r2SCAN+rVV10 run on Zn3PBr2Cl [Pm] finished: main component Vzz of the EFG tensor at P = -1.34 ×10²¹ V/m², asymmetry parameter η of the P EFG tensor = 0.97, main component Vzz of the EFG tensor at Cl = -11.2 ×10²¹ V/m², asymmetry parameter η of the Cl EFG tensor = 0.86, magnitude of CQ(Cl) = 22.1 MHz, highest Cl NQR frequency = 12.3 MHz
r²SCAN run on CePt2In2 [No. 11] finished: mean atomic volume = 21 Å3/atom
r²SCAN run on ZrNi3Zn9 [No. 12] finished: mean atomic volume = 14 Å3/atom
r2SCAN+rVV10 run on Cu2MgTe3 [No. 11] finished: main component Vzz of the EFG tensor at Mg = -0.64 ×10²¹ V/m², asymmetry parameter η of the Mg EFG tensor = 0.95, magnitude of CQ(Mg) = 3.09 MHz, highest Mg NQR frequency = 0.823 MHz